| compound | space group | case | theory | remark | result |
|---|---|---|---|---|---|
| monoclinic Mg₂Pd₅Au₅ | C2/m | neutral vacancy on the Au sublattice (next to 3 Au, 2 Mg and 7 Pd), 36-atom cell, from the pure elements | SCAN+rVV10 | doubtful: it includes the strain energy of another functional's geometry | formation enthalpy 1.73 eV |
| monoclinic InB₅P₃As₃ | Cm | neutral In-on-As antisite defect (next to 2 B), 36-atom cell, from the pure elements | HSE06 | doubtful: it includes the strain energy of another functional's geometry | formation enthalpy 0.90 eV |
| tetragonal Cs₄RuO₄(100) | I4/m | 4.3 Å film | r2SCAN | not the ground state | net magnetization 0.22 μB/atom |
| ilmenite-type zinc tin trioxide(11-20) | - | 10.6 Å film | BEEF-vdW | - | ionisation energy 7.28 eV |
| tetragonal Ta₄MoCr(110) | P4/mmm | 4.5 Å film | PBEsol | doubtful | density of states N(E) averaged over approximately EF ± 0.2 eV 1.328 states/eV per atom |
| rhombohedral SrNiH₆ | R-3m | neutral vacancy on the H sublattice, 32-atom cell | TPSS | doubtful | calculated largest Eg near the Fermi energy 0.480 eV |
| orthorhombic Pb₅SSe₄ | Immm | - | PBEsol | - | E_f -0.54 eV atom⁻¹ |
| Mo2N | Pmmn | neutral Mo vacancy (14-fold site), 24-atom cell, N-rich | LDA | doubtful: it includes the strain energy of another functional's geometry | formation enthalpy 2.69 eV |